First-principles data

| compound | space group | case | method | remark | result |
|---|---|---|---|---|---|
| HZO | #7 | vacancy–Si complex (VO–SiHf), polar o-phase, alternating Hf/Zr (001) layers, q = -1, 3-coordinate O site, defect point group C1 | DFT-r2SCAN | - | interatomic distance d_Si–O from the defect Si, averaged over 2 adjacent O atoms 1.723 angstrom; total spin magnetic moment 1 μB |
| θ-alumina | #12 | vacancy–Si complex (VO–SiAl), C1-symmetric defect at the 3-fold O site, q = -1 | HSE06 at r2SCAN's lattice | - | interatomic distance d_Si–O from the defect Si, averaged over 2 adjacent O atoms 1.733 angstrom |
| HfSiO4 | I41/amd | Si on Hf's site next to Si on Hf's site, charge +3, C1 symmetry | DFT-r2SCAN | further local modes may be missing | average distance between the other silicon atom of the defect pair and 2 neighboring oxygen atoms 1.599 angstrom; average distance between one of the two defect Si atoms and 3 neighboring O atoms 1.614 angstrom; total spin magnetic moment 3 μB |